Computed values

Task: estimate the DFT-PBEsol result for InCuSTe (I212121, orthorhombic).
Answer: formation energy per atom -0.3 eV/atom